[DFT-PBEsol] F9 Ga1 Sc2 (P3̄m1), -3.6% uniaxial strain along [0001], other dimensions held: axial stress under uniaxial loading (tensile positive) = -5.003 GPa
[DFT-r2SCAN] Ag1 Al1 F6 (R3̄), -1% uniaxial strain along [0001]: axial stress under uniaxial loading (tensile positive) = -0.684 GPa
[rev-vdW-DF2] TiTeSe2 (Pm), +3.6% uniaxial strain along [100]: axial stress under uniaxial loading (tensile positive) = 3.136 GPa
[DFT-r2SCAN] C15 NbCo₂ (Fd3̄m), -3.6% uniaxial strain along [111]: axial stress under uniaxial loading (tensile positive) = -14.53 GPa
[rVV10] C4H6AuF6N2P (Pa-3), +1% uniaxial strain along [110]: axial stress under uniaxial loading (tensile positive) = 0.228 GPa
[DFT-HSE06] wurtzite indium antimonide, +1.2% uniaxial strain along [0001] (remark: doubtful: the k-mesh, or the interpolation on it, may be too coarse): axial stress under uniaxial loading (tensile positive) = 1.110 GPa
[DFT-PBEsol] rhombohedral LaFeO3 (R-3c), +2% uniaxial strain along [11-20] (remark: doubtful): axial stress under uniaxial loading (tensile positive) = 3.369 GPa
[AM05] In1 N1 Zr3 (Pm3̄m), -1% uniaxial strain along [001]: axial stress under uniaxial loading (tensile positive) = 0.102 GPa
[DFT-HSE06] Zr5Ru4In (P4/mmm), -2.4% uniaxial strain along [100]: axial stress under uniaxial loading (tensile positive) = -4.994 GPa
[PET-MAD-S 1.6+D3(BJ) (machine-learned potential)] C10H18Br2N4S2Sn (P-1), +1.2% uniaxial strain along [010]: axial stress under uniaxial loading (tensile positive) = 0.224 GPa
[DFT-PBEsol] Al3 Cu4 (I4/mmm), +1% uniaxial strain along [001], other dimensions held (remark: doubtful): axial stress under uniaxial loading (tensile positive) = 2.041 GPa
[DFT-r2SCAN] Ca5Au4Mg (P4/mmm), -2.4% uniaxial strain along [001]: axial stress under uniaxial loading (tensile positive) = -0.975 GPa